Computed values

CuInSn (P4/nmm), (100) surface, 11.2 Å film / DFT-r2SCAN / surface energy: 0.7 J/m2
Mg-Sc-Au-In compound MgSc₂Au₄In (R-3m), (11-20) surface, 9.4-Å-thick slab / PET-OMAD-S (machine-learned potential) / surface energy: 1.1 J/m2